Calculated properties

[PBEsol] FrRbAg2Te2 (francium rubidium silver telluride) (P-3m1, #164): calculated band gap E_g = 0.38 eV